- CoRhGa2 (Fm-3m): PBEsol (remark: the magnetic order is undecided) net magnetization 0.00 Bohr magnetons per atom